First-principles data

[PET-MAD-S 1.6 (machine-learned potential)] Ga2Al2P3Sb in Amm2 (remark: without LO-TO splitting): highest zone-center phonon frequency = 409 cm-1
[GGA-PBEsol] AlZn3 in R-3m (remark: without LO-TO splitting): highest zone-center phonon frequency = 261 cm-1
[rigid-ion Morse (force field)] Al6Ca4O13 in I-43m (remark: without LO-TO splitting): highest zone-center phonon frequency = 841 cm-1
[MACE-MPA-0 (machine-learned potential)] La2Mn2O3Te2 in I4/mmm, (100) in-plane biaxial strain of -2.4% (remark: without LO-TO splitting): highest zone-center phonon frequency = 521 cm-1
[MACE-MPA-0 (machine-learned potential)] Au5Sn2 in P4/mmm (remark: without LO-TO splitting): highest zone-center phonon frequency = 130 cm-1
[r²SCAN+D3(BJ)] Hf2NbSe6 in R-3 (remark: without LO-TO splitting): highest zone-center phonon frequency = 248 cm-1
[rVV10] ordered In0.25Ga0.75Te0.5Se0.5 in R3m, (0001) in-plane biaxial strain of -1% (remark: without LO-TO splitting): highest zone-center phonon frequency = 269 cm-1
[r²SCAN] LiRhS2 in P-3m1, +4.5% shear strain between [0001] and [1-100] (remark: without LO-TO splitting): highest zone-center phonon frequency = 332 cm-1
[PET-OMat-S (machine-learned potential)] GeSi3TiW in C2 (remark: without LO-TO splitting): highest zone-center phonon frequency = 415 cm-1
[PET-OMAD-S (machine-learned potential)] In2Al4P3As3 in P3m1 (remark: without LO-TO splitting): highest zone-center phonon frequency = 441 cm-1
[GGA-PBEsol] InNb5 in P4/mmm, (001) in-plane biaxial strain of +1.2% (remark: without LO-TO splitting): highest zone-center phonon frequency = 226 cm-1
[GGA-PBEsol] ordered TaSi1.5Ge0.5C2 in I-4m2 (remark: without LO-TO splitting): highest zone-center phonon frequency = 764 cm-1
[HSE] AgCuIrTi in F-43m (remark: without LO-TO splitting): highest zone-center phonon frequency = 243 cm-1
[GGA-PBEsol] AuV6Zn in Pm-3 (remark: without LO-TO splitting): highest zone-center phonon frequency = 250 cm-1
[GGA-PBEsol] LaY in P-3m1 (remark: without LO-TO splitting): highest zone-center phonon frequency = 127 cm-1
[r²SCAN] ordered Ga0.5Al0.5S in Pnma (remark: without LO-TO splitting): highest zone-center phonon frequency = 515 cm-1
[rVV10] NbS4Te2W2 in Cm (remark: without LO-TO splitting): highest zone-center phonon frequency = 371 cm-1
[GGA-PBEsol] C3GeSi4 in Pmm2, at 3 GPa (remark: without LO-TO splitting): highest zone-center phonon frequency = 816 cm-1
[rVV10] Al2Mg2S2Se3 in P-3m1, uniaxial strain ε = -4.5% along [1-100] (remark: without LO-TO splitting): highest zone-center phonon frequency = 551 cm-1
[PET-OMAD-S (machine-learned potential)] B3Ga4Sb7 in R3m (remark: without LO-TO splitting): highest zone-center phonon frequency = 541 cm-1
[PET-OMAD-S+D3(BJ) (machine-learned potential)] NaLiGa2Te4 in I-4 (remark: without LO-TO splitting): highest zone-center phonon frequency = 294 cm-1
[GGA-PBEsol] Pb2BiInS5 in Cmc21, on the lattice of Ba2BiInS5 (remark: without LO-TO splitting): highest zone-center phonon frequency = 325 cm-1
[GGA-PBEsol] AgCuLa2 in Fm-3m (remark: without LO-TO splitting): highest zone-center phonon frequency = 109 cm-1
[r²SCAN] Br2CdClRb in P2_1/m (remark: without LO-TO splitting): highest zone-center phonon frequency = 255 cm-1